Simulation summary

rev-vdW-DF2 run on Mo((CH3)3CN)2(NH) adsorbed on Mo/N-terminated β-Mo2N(001) finished: shortest Mo–N bond length between adsorbate and surface = 2.03 Å, nearest-neighbor distance from adsorbate Mo to surface Mo = 2.60 Å, shortest N–Mo bond length between adsorbate and surface = 1.99 Å, r(C–C) within the adsorbate = 1.54 Å, r_max(Mo–N), adsorbate-internal bonds = 2.05 Å, C-N bond length of the adsorbed species = 1.46 Å